Ga₁₄GeN₁₆Zn [P-4m2] by r2SCANh → calculated E_gap 1.62 eV
yttrium protactinium oxide (YPaO₄) [R-3m] by HSE06 → calculated E_gap 4.95 eV